DFT results

Q: What does HSE06 hybrid DFT give for triclinic Cs3(SH)2(SeH) (space group P-1)?
A: The heat of formation is -0.84 eV per atom.

Q: What does r2SCAN meta-GGA give for monoclinic B2Se3 (space group Cc)?
A: The heat of formation is -0.12 eV per atom.

Task: estimate the r²SCANh result for tetragonal Sr7CuSn8O24 (space group P4mm).
Answer: heat of formation -2.31 eV per atom

Task: estimate the r²SCAN+rVV10 result for Hf4In2C3 (space group P-3m1).
Answer: heat of formation -0.85 eV per atom

Task: estimate the r²SCAN+rVV10 result for hexagonal WSi2P4 (space group P63/mmc).
Answer: heat of formation -0.30 eV per atom

Task: estimate the r2SCAN meta-GGA result for monoclinic CaYAlSiO6 (space group Pc).
Answer: heat of formation -3.38 eV per atom

Task: estimate the r2SCAN meta-GGA result for orthorhombic Ca2ScAlO5 (space group Ima2).
Answer: heat of formation -3.41 eV per atom

Q: What does optB86b-vdW give for tetragonal ThBi (space group P4/nmm)?
A: The heat of formation is -0.58 eV per atom.

Task: estimate the r²SCAN+rVV10 result for Pd33Se4 (space group Cmmm).
Answer: heat of formation -0.04 eV per atom

Q: What does r2SCAN meta-GGA give for W6Re2PtC7 (space group P-6m2)?
A: The heat of formation is -0.12 eV per atom.

Q: What does r²SCAN+rVV10 give for Tl6SiCS7 (space group R3)?
A: The heat of formation is -0.38 eV per atom.

Task: estimate the r2SCAN meta-GGA result for monoclinic IrOsSbTeSeS (space group Pc).
Answer: heat of formation -0.34 eV per atom